Computed values

With B3LYP-D4/C-PCM, we obtain for the eighth intermediate in the aqueous oxidation of the Ge-Si bond of Ge(OH)3-SiH3 (a cluster model of SiGe) by peracetic acid with HF (3 further explicit waters, etchant at 1 mol/L, its parts already together, multistep oxidation; at this point: with the bond broken and nothing in its place) a r(Ge–Si_leaving) of 4.226 Å.